Computed values

We ran sX-LDA on the (100) AgTe₂Tl₃ surface (No. 14) (9.9 Å thick film) and found that its electron affinity χ is 3.81 eV. We ran HISS on the (100) surface of Cu2MnSiS4 (I-42m) (5.3 Å film) and found that its electron affinity χ is 3.02 eV. When the (112̄0) KScSe₂ surface (No. 160) (17.7 Å thick film) is calculated with HSE12s, the electron affinity χ is 2.37 eV. When a (100)-oriented film of F₃HMgRb₂ (t_film ≈ 10 Å, surface ∥ parent {100}_tet) is calculated with SOGGA, the electron affinity χ is 0.81 eV. We ran rVV10 on a sheet of Pt2Se3Te (C2/m) (2 layers) and found that its electron affinity χ is 4.82 eV. We ran HSE06 on the (010) Bi₃S₆Sc surface (No. 11) (7.7 Å thick film) and found that its electron affinity χ is 4.02 eV. We ran HSE06 on the (100) AsBaFMg surface (No. 129) (8.7 Å thick film) and found that its electron affinity χ is 2.16 eV. We ran HSE06 on the (112̄0) CsORb surface (No. 160) (6.2 Å thick film) and found that its electron affinity χ is 1.32 eV. We ran MS2 on a (0001)-oriented film of Ge₃N₄ (film thickness ~8 Å) and found that its electron affinity χ is 5.13 eV. We ran r²SCAN on a sheet of CaOBr (C2/m) (2 layers) and found that its electron affinity χ is 4.16 eV. We ran rVV10 on a sheet of Zr2SSe3 (Pmn21) (1 layer) and found that its electron affinity χ is 5.29 eV. When a (101̄0)-oriented film of AgCl₆Tl₂V (~12 Å thick, indexed on the ordered crystal's axes) is calculated with HSE06 (remark: doubtful), the electron affinity χ is 4.17 eV.